Computed values

Calculations on ordered Sc1.5Al0.5YN3 (No. 12) with GGA-PBEsol yield a formation energy of -1.8 eV per atom.

Calculations on double perovskite strontium magnesium tungstate (No. 87) (biaxial ε_∥ = -1%, (001) plane) with GGA-PBEsol yield an energy relative to the unstrained cell of 1.951 meV/atom and a mean in-plane stress, positive in tension of -2.551 GPa.